- V2MnS4Se2 in P3m1: rev-vdW-DF2 volume 18.0 Å³/atom
- CdPbSeTe in P4/nmm, No. 129: WC volume 28.4 Å³/atom